DFT results

[rev-vdW-DF2] reaction Ir(acac)(CO)2* → Ir(acac)(CO)* + CO* on Ir(111) precovered with 6.2 CH3 per nm², 1.61 nm² cell, acac: acetylacetonate: Ir–C distance in the transition state, breaking bond = 2.62 Å, ν_imag of the transition state (magnitude, slab frozen) = 73 cm⁻¹, q_ads(TS), net Bader charge = -0.24 e, zero-point energy contribution to the forward activation barrier = -0.02 eV